Q: What does PBEsol give for Au3 Li1 Y4 (space group No. 123)?
A: The elastic tensor component C$_{33}$ is 87.39 GPa, the elastic tensor component C$_{44}$ is 32.88 GPa, the Poisson's ratio (Voigt–Reuss–Hill average) is 0.291, the polycrystalline P-wave velocity is 3.530 km s⁻¹, the shear sound speed (polycrystalline) is 1.917 km s⁻¹ and the Debye temperature Θ$_D$ from the average sound velocity is 224.0 K.

Task: estimate the BEEF-vdW result for Ga5 Sc1 Zn1 (space group No. 123).
Answer: calculated E$_{gap}$ 0.00 eV